Ru(C6H6)(chd) adsorbed on Ru(0001) precovered with 3.8 CO per nm², 1.59 nm² cell, chd: 1,3-cyclohexadiene | r²SCAN+rVV10//rev-vdW-DF2 (remark: the same calculation in rev-vdW-DF2 missed its lab check on clean surfaces) | adsorption energy (negative if bound) -2.42 eV | change in adsorption energy from the clean surface (positive if weaker) -0.28 eV
Cl2 adsorption on hydroxylated hexagonal La2O3(0001), OH coverage 10.0 nm⁻², coverage 0.83 per nm², intact | r²SCAN+rVV10 (remark: one of several forms of this termination; the surface is metastable, as it has a lower form; at best metastable, as a reacted form is lower in r2SCAN+rVV10; a bond of the surface opens) | shortest bond from adsorbate Cl to surface La 3.17 Å | shortest bond from adsorbate Cl to surface O 2.02 Å | shortest hydrogen bond (O-H···Cl, from the surface's H to the acceptor) 2.39 Å | largest change in Cl-Cl bond length on adsorption 0.271 Å